First-principles data

TaNbO5 [Pm], -1% uniaxial strain along [001] | DFT (LDA) (remark: doubtful) | effective mass of electrons: 0.60 m0
Ce2 O6 Zr1 [P-3m1] | DFT (LDA) (remark: doubtful) | effective mass of electrons: 4.12 m0
α-selenium monobromide, biaxially strained by +1.6% in the (010) plane | rev-vdW-DF2 | effective mass of electrons: 0.77 m0
HfWO5 [Pmn21] | TPSS | effective mass of electrons: 0.72 m0
ordered Cd0.25Hg0.25Zn0.5Te [Cm], +3% axial strain along [010] at fixed cross-section | PBE+D3(BJ) (remark: doubtful: the gap is so narrow that the bands may be inverted) | effective mass of electrons: 0.03 m0
Sb2OTe2, sheet, -0.75% biaxial strain in its plane | PBE+D3(BJ) | effective mass of electrons: 0.80 m0
Al2 La1 Lu1 O6 [P4/mmm] | DFT (r2SCAN) | effective mass of electrons: 0.51 m0
lead selenide, sheet, biaxially strained in plane by -1.2% | optB88-vdW | effective mass of electrons: 0.12 m0